First-principles data

With RPBE on rescaled r2SCAN geometries, we obtain for an unsupported (100) film with a thickness of 3.9 nm, made of cubic AlPt (#198) (slab of 32 atomic layers ending in Al/Pt on each side, both truncated 0.92 Å above the next Al/Pt plane, 300 K, current flow along the in-plane <100> axis of higher conductance) (remark: not checked against measurements) a ballistic conductance per width of 9.31 G₀/nm, a ballistic conductance per cross-sectional area of 0.183 ×10¹⁵ S/m², a ratio to the bulk's ballistic conductance per area of 0.787 and a ratio to the bulk's conductivity (at the same constant relaxation time) of 0.728. With RPBE on rescaled r2SCAN geometries, we obtain for an unsupported (11-20) film with a thickness of 2.94 nm, made of hexagonal tantalum(III) nitride (TaN) (#187) (20-layer slab at 300 K, current in the [0001] direction) (remark: not checked against measurements) a ballistic conductance per width (Fermi level shifted by -0.2 eV) of 6.98 G₀/nm, a ballistic conductance per width (Fermi level shifted by -0.1 eV) of 6.70 G₀/nm, a ballistic conductance per width (Fermi level shifted by +0.1 eV) of 5.69 G₀/nm and a ballistic conductance per width (Fermi level shifted by +0.2 eV) of 6.41 G₀/nm. Calculations on an unsupported (001) film with a thickness of 1.08 nm, made of tetragonal zirconium trialuminide (Al3Zr) (#139) (D0₂₃-type film of 7 atomic planes, Al termination on both sides, surface cut 2.14 Å above the first Al/Zr plane beneath, T = 300 K, I ∥ [110]) with RPBE on rescaled r2SCAN geometries (remark: not checked against measurements) yield a ballistic conductance per width of 7.87 G₀/nm, a ballistic conductance per cross-sectional area of 0.560 ×10¹⁵ S/m², a ratio to the bulk's ballistic conductance per area of 1.33 and a ratio to the bulk's conductivity (at the same constant relaxation time) of 1.19. With r2SCAN meta-GGA, we obtain for an unsupported (110) film with a thickness of 0.8 nm, made of orthorhombic titanium disilicide (TiSi2) (#63) ([001] transport at 300 K, 14-atomic-layer slab with two Si-terminated surfaces, each cleaved 0.40 Å above the underlying Si layer) (remark: not checked against measurements) a ballistic conductance per width of 4.75 G₀/nm, a ballistic conductance per cross-sectional area of 0.462 ×10¹⁵ S/m², a ratio to the bulk's ballistic conductance per area of 1.23 and a ratio to the bulk's conductivity (at the same constant relaxation time) of 0.724. Calculations on an unsupported (010) film with a thickness of 2.43 nm, made of orthorhombic hafnium disilicide (HfSi2) (#63) ([001] transport at 300 K, 16 atomic layers, two Si-terminated surfaces with an as-cut outer Si–Hf interlayer distance of 2.10 Å) with PBEsol + non-self-consistent spin-orbit coupling on rescaled r2SCAN geometries (remark: not checked against measurements) yield a ballistic conductance per width (Fermi level shifted by -0.2 eV) of 15.5 G₀/nm, a ballistic conductance per width (Fermi level shifted by -0.1 eV) of 14.6 G₀/nm, a ballistic conductance per width (Fermi level shifted by +0.1 eV) of 12.0 G₀/nm and a ballistic conductance per width (Fermi level shifted by +0.2 eV) of 12.5 G₀/nm. Calculations on an unsupported (111) film with a thickness of 0.68 nm, made of cubic platinum (Pt) (#225) (3 atomic layers thick, top surface covered by an ordered oxygen overlayer at 7.5 atoms nm⁻², T = 300 K, current ∥ [10-1]) with r2SCAN on rescaled PBEsol geometries (remark: not checked against measurements) yield a ballistic conductance per width (Fermi level shifted by -0.2 eV) of 9.59 G₀/nm, a ballistic conductance per width (Fermi level shifted by -0.1 eV) of 8.20 G₀/nm, a ballistic conductance per width (Fermi level shifted by +0.1 eV) of 9.30 G₀/nm and a ballistic conductance per width (Fermi level shifted by +0.2 eV) of 9.13 G₀/nm. With PBEsol + non-self-consistent spin-orbit coupling on rescaled r2SCAN geometries, we obtain for an unsupported (010) film with a thickness of 1.38 nm, made of orthorhombic palladium monosilicide (PdSi) (#62) (8-layer slab at 300 K, current in the [100] direction) (remark: not checked against measurements) a ballistic conductance per width of 8.84 G₀/nm, a ballistic conductance per cross-sectional area of 0.499 ×10¹⁵ S/m², a ratio to the bulk's ballistic conductance per area of 0.831 and a ratio to the bulk's conductivity (at the same constant relaxation time) of 0.515. With RPBE on rescaled PBEsol geometries, we obtain for an unsupported (0001) film with a thickness of 1.19 nm, made of hexagonal cobalt metal (Co) (#194) (6 atomic layers thick, top surface covered by an ordered oxygen overlayer at 9.6 atoms nm⁻², T = 300 K, current ∥ [11-20]) (remark: not checked against measurements) a ballistic conductance per width of 13.0 G₀/nm, a ballistic conductance per cross-sectional area of 0.828 ×10¹⁵ S/m², a ratio to the bulk's ballistic conductance per area of 0.777, a ratio to the bulk's conductivity (at the same constant relaxation time) of 0.560 and a share of the ballistic conductance in the majority spin channel of 39 %. Calculations on an unsupported (001) film with a thickness of 0.4 nm, made of tetragonal diplatinum silicide (Pt2Si) (#139) (3 atomic layers, Si-terminated on both sides, T = 300 K, transport along [110]) with RPBE on rescaled r2SCAN geometries (remark: not checked against measurements) yield a ballistic conductance per width of 1.52 G₀/nm, a ballistic conductance per cross-sectional area of 0.293 ×10¹⁵ S/m², a ratio to the bulk's ballistic conductance per area of 0.549 and a ratio to the bulk's conductivity (at the same constant relaxation time) of 0.479. With r2SCAN meta-GGA, we obtain for an unsupported (10-10) film with a thickness of 1.14 nm, made of trigonal Al3Cu2 (#164) (10 atomic layers, Al-terminated on both sides, T = 300 K, transport along [1-210]) (remark: not checked against measurements) a ballistic conductance per width of 8.76 G₀/nm, a ballistic conductance per cross-sectional area of 0.598 ×10¹⁵ S/m², a ratio to the bulk's ballistic conductance per area of 1.09 and a ratio to the bulk's conductivity (at the same constant relaxation time) of 0.863. Calculations on an unsupported (001) film with a thickness of 0.71 nm, made of tetragonal Al3Os2 (#139) ([110] transport at 300 K, 5 atomic layers, two Al-terminated surfaces with an as-cut outer Al–Os interlayer distance of 1.26 Å) with PBEsol + non-self-consistent spin-orbit coupling on rescaled r2SCAN geometries (remark: not checked against measurements) yield a ballistic conductance per width (Fermi level shifted by -0.2 eV) of 6.69 G₀/nm, a ballistic conductance per width (Fermi level shifted by -0.1 eV) of 5.44 G₀/nm, a ballistic conductance per width (Fermi level shifted by +0.1 eV) of 3.69 G₀/nm and a ballistic conductance per width (Fermi level shifted by +0.2 eV) of 3.43 G₀/nm. With r2SCAN meta-GGA, we obtain for an unsupported (001) film with a thickness of 0.57 nm, made of tetragonal tantalum monophosphide (TaP) (#109) (asymmetric slab of 4 atomic layers, ordered O adlayer (9 atoms/nm²) on the Ta-terminated top surface, 300 K, transport along the higher-conductivity in-plane <100> direction) (remark: not checked against measurements) a ballistic conductance per width (Fermi level shifted by -0.2 eV) of 2.88 G₀/nm, a ballistic conductance per width (Fermi level shifted by -0.1 eV) of 3.50 G₀/nm, a ballistic conductance per width (Fermi level shifted by +0.1 eV) of 4.08 G₀/nm and a ballistic conductance per width (Fermi level shifted by +0.2 eV) of 4.15 G₀/nm. Calculations on an unsupported (111) film with a thickness of 1.18 nm, made of cubic molybdenum (Mo) (#229) (13 atomic layers thick, top surface covered by an ordered chlorine overlayer at 5.8 atoms nm⁻², T = 300 K, current ∥ [1-21]) with PBEsol on rescaled r2SCAN geometries (remark: not checked against measurements) yield a ballistic conductance per width (Fermi level shifted by -0.2 eV) of 6.63 G₀/nm, a ballistic conductance per width (Fermi level shifted by -0.1 eV) of 6.40 G₀/nm, a ballistic conductance per width (Fermi level shifted by +0.1 eV) of 7.56 G₀/nm and a ballistic conductance per width (Fermi level shifted by +0.2 eV) of 5.12 G₀/nm. Calculations on an unsupported (101) film with a thickness of 2.88 nm, made of tetragonal titanium trialuminide (Al3Ti) (#139) (D0₂₂ structure, 33 atomic layers, Al-terminated on both faces with the cut 0.87 Å above the next Al layer, 300 K, current along [1-1-1]) with PBEsol on rescaled r2SCAN geometries (remark: not checked against measurements) yield a ballistic conductance per width (Fermi level shifted by -0.2 eV) of 19.3 G₀/nm, a ballistic conductance per width (Fermi level shifted by -0.1 eV) of 17.4 G₀/nm, a ballistic conductance per width (Fermi level shifted by +0.1 eV) of 13.7 G₀/nm and a ballistic conductance per width (Fermi level shifted by +0.2 eV) of 11.3 G₀/nm. Calculations on a free-standing 1.19 nm thick (111) film of Ag (Fm-3m) (5 atomic layers, with 6.9 F atoms/nm² adsorbed in an ordered layer on the top face, 300 K, current along [10-1]) with RPBE on rescaled r2SCAN geometries (remark: not checked against measurements) yield a ballistic conductance per width (Fermi level shifted by -0.2 eV) of 9.76 G₀/nm, a ballistic conductance per width (Fermi level shifted by -0.1 eV) of 9.75 G₀/nm, a ballistic conductance per width (Fermi level shifted by +0.1 eV) of 10.1 G₀/nm and a ballistic conductance per width (Fermi level shifted by +0.2 eV) of 9.74 G₀/nm. Calculations on an unsupported (100) film with a thickness of 0.8 nm, made of cubic gold dialuminide (AuAl2) (#225) (5 atomic layers, Al-terminated on both sides, T = 300 K, transport along [001]) with PBEsol on rescaled r2SCAN geometries (remark: not checked against measurements) yield a ballistic conductance per width (Fermi level shifted by -0.2 eV) of 9.22 G₀/nm, a ballistic conductance per width (Fermi level shifted by -0.1 eV) of 10.2 G₀/nm, a ballistic conductance per width (Fermi level shifted by +0.1 eV) of 9.98 G₀/nm and a ballistic conductance per width (Fermi level shifted by +0.2 eV) of 9.47 G₀/nm. With PBEsol + non-self-consistent spin-orbit coupling on rescaled r2SCAN geometries, we obtain for an unsupported (0001) film with a thickness of 0.49 nm, made of trigonal tantalum heminitride (Ta2N) (#164) ([11-20] transport at 300 K, 3 atomic layers, two Ta-terminated surfaces with an as-cut outer Ta–N interlayer distance of 1.26 Å) (remark: not checked against measurements) a ballistic conductance per width of 5.43 G₀/nm, a ballistic conductance per cross-sectional area of 0.864 ×10¹⁵ S/m², a ratio to the bulk's ballistic conductance per area of 1.32 and a ratio to the bulk's conductivity (at the same constant relaxation time) of 1.27. With r2SCAN meta-GGA, we obtain for an unsupported (11-20) film with a thickness of 1.13 nm, made of hexagonal molybdenum monophosphide (MoP) (#187) (7 atomic layers thick, top surface covered by an ordered hydrogen overlayer at 5.6 atoms nm⁻², T = 300 K, current ∥ [0001]) (remark: not checked against measurements; magnetic here, unlike the bulk, perhaps spuriously; functionals differ widely on its moments) a ballistic conductance per width (Fermi level shifted by -0.2 eV) of 7.17 G₀/nm, a ballistic conductance per width (Fermi level shifted by -0.1 eV) of 6.74 G₀/nm, a ballistic conductance per width (Fermi level shifted by +0.1 eV) of 6.62 G₀/nm and a ballistic conductance per width (Fermi level shifted by +0.2 eV) of 7.44 G₀/nm. Calculations on a free-standing 0.4 nm thick (111) film of Ni (Fm-3m) (2 atomic layers, 300 K, current along [10-1]) with r2SCAN on rescaled PBEsol geometries (remark: not checked against measurements) yield a ballistic conductance per width (Fermi level shifted by -0.2 eV) of 7.19 G₀/nm, a ballistic conductance per width (Fermi level shifted by -0.1 eV) of 7.63 G₀/nm, a ballistic conductance per width (Fermi level shifted by +0.1 eV) of 8.93 G₀/nm and a ballistic conductance per width (Fermi level shifted by +0.2 eV) of 9.58 G₀/nm. With RPBE on rescaled r2SCAN geometries, we obtain for an unsupported (10-10) film with a thickness of 1.17 nm, made of hexagonal elemental ruthenium (Ru) (#194) (10 atomic planes, Ru termination top and bottom with bulk-truncated d_12 = 0.78 Å, ordered F adsorption on the top side, coverage 8.7 atoms/nm², 300 K, I ∥ [1-210]) (remark: not checked against measurements; functionals differ widely on its moments) a ballistic conductance per width (Fermi level shifted by -0.2 eV) of 18.6 G₀/nm, a ballistic conductance per width (Fermi level shifted by -0.1 eV) of 18.0 G₀/nm, a ballistic conductance per width (Fermi level shifted by +0.1 eV) of 18.0 G₀/nm and a ballistic conductance per width (Fermi level shifted by +0.2 eV) of 19.2 G₀/nm. Calculations on an unsupported (100) film with a thickness of 1.68 nm, made of orthorhombic platinum monosilicide (PtSi) (#62) ([001] transport at 300 K, 24 atomic layers, two Si-terminated surfaces with an as-cut outer Si–Pt interlayer distance of 0.96 Å) with PBEsol + non-self-consistent spin-orbit coupling on rescaled r2SCAN geometries (remark: not checked against measurements) yield a ballistic conductance per width of 6.92 G₀/nm, a ballistic conductance per cross-sectional area of 0.320 ×10¹⁵ S/m², a ratio to the bulk's ballistic conductance per area of 0.820 and a ratio to the bulk's conductivity (at the same constant relaxation time) of 0.570. Calculations on an unsupported (100) film with a thickness of 1.28 nm, made of orthorhombic nickel monosilicide (NiSi) (#62) (20-atomic-layer slab, both surfaces Si-terminated, unrelaxed spacing of 0.87 Å to the subsurface Ni layer, ordered O adlayer (5.4 atoms/nm²) on the top surface, T = 300 K, transport along [010]) with PBEsol on rescaled r2SCAN geometries (remark: not checked against measurements) yield a ballistic conductance per width (Fermi level shifted by -0.2 eV) of 9.26 G₀/nm, a ballistic conductance per width (Fermi level shifted by -0.1 eV) of 9.05 G₀/nm, a ballistic conductance per width (Fermi level shifted by +0.1 eV) of 7.93 G₀/nm and a ballistic conductance per width (Fermi level shifted by +0.2 eV) of 8.65 G₀/nm. Calculations on an unsupported (0001) film with a thickness of 1.28 nm, made of hexagonal tungsten monocarbide (WC) (#187) (conduction along [1-100] at 300 K, ordered array of 6.8 fluorine adatoms per nm² on the upper face of 9 atomic layers ending in tungsten on both sides) with RPBE on rescaled r2SCAN geometries (remark: not checked against measurements) yield a ballistic conductance per width (Fermi level shifted by -0.2 eV) of 5.72 G₀/nm, a ballistic conductance per width (Fermi level shifted by -0.1 eV) of 5.62 G₀/nm, a ballistic conductance per width (Fermi level shifted by +0.1 eV) of 6.31 G₀/nm and a ballistic conductance per width (Fermi level shifted by +0.2 eV) of 6.50 G₀/nm. With RPBE on rescaled r2SCAN geometries, we obtain for an unsupported (100) film with a thickness of 1.06 nm, made of cubic titanium(III) nitride (TiN) (#225) (5 atomic layers thick, top surface covered by an ordered chlorine overlayer at 5.6 atoms nm⁻², T = 300 K, current ∥ [001]) (remark: not checked against measurements) a ballistic conductance per width (Fermi level shifted by -0.2 eV) of 12.0 G₀/nm, a ballistic conductance per width (Fermi level shifted by -0.1 eV) of 12.4 G₀/nm, a ballistic conductance per width (Fermi level shifted by +0.1 eV) of 14.2 G₀/nm and a ballistic conductance per width (Fermi level shifted by +0.2 eV) of 14.7 G₀/nm. With RPBE on rescaled r2SCAN geometries, we obtain for a free-standing 0.71 nm thick (111) film of Au (Fm-3m) (3 atomic layers, with 6.8 O atoms/nm² adsorbed in an ordered layer on the top face, 300 K, current along [1-21]) (remark: not checked against measurements; partly reconstructed from the ideal cut) a ballistic conductance per width of 4.87 G₀/nm, a ballistic conductance per cross-sectional area of 0.519 ×10¹⁵ S/m², a ratio to the bulk's ballistic conductance per area of 0.621, a ratio to the bulk's conductivity (at the same constant relaxation time) of 0.474 and a ratio to the clean film's ballistic conductance (along the same crystal direction) of 0.598. With RPBE on rescaled r2SCAN geometries, we obtain for an unsupported (001) film with a thickness of 0.59 nm, made of tetragonal tantalum monoarsenide (TaAs) (#109) (4 atomic layers thick, inequivalent surfaces, Ta-terminated top covered by an ordered fluorine overlayer at 8.4 atoms nm⁻², T = 300 K, current ∥ the less conductive in-plane ⟨100⟩ axis) (remark: not checked against measurements) a ballistic conductance per width (Fermi level shifted by -0.2 eV) of 3.51 G₀/nm, a ballistic conductance per width (Fermi level shifted by -0.1 eV) of 3.44 G₀/nm, a ballistic conductance per width (Fermi level shifted by +0.1 eV) of 3.47 G₀/nm and a ballistic conductance per width (Fermi level shifted by +0.2 eV) of 2.74 G₀/nm. Calculations on an unsupported (111) film with a thickness of 0.74 nm, made of cubic trimolybdenum silicide (Mo3Si) (#223) (11 atomic layers, Si-terminated on both sides, T = 300 K, transport along [1-21]) with RPBE on rescaled r2SCAN geometries (remark: not checked against measurements) yield a ballistic conductance per width (Fermi level shifted by -0.2 eV) of 3.72 G₀/nm, a ballistic conductance per width (Fermi level shifted by -0.1 eV) of 3.25 G₀/nm, a ballistic conductance per width (Fermi level shifted by +0.1 eV) of 1.88 G₀/nm and a ballistic conductance per width (Fermi level shifted by +0.2 eV) of 1.97 G₀/nm.